Calculated properties

When S substituting for one Al atom at a depth of 4.9 Å in Al/Sc-terminated Al$_3$Sc(111) is calculated with rev-vdW-DF2, the height of S above the clean surface's top atoms is -4.94 Å, the displacement of S from the lattice site is 0.06 Å, the distance from S to the nearest Sc is 2.64 Å, the distance from S to the nearest Al is 2.98 Å, the Bader charge of S is -1.33 e and the largest displacement of a host atom is 0.28 Å.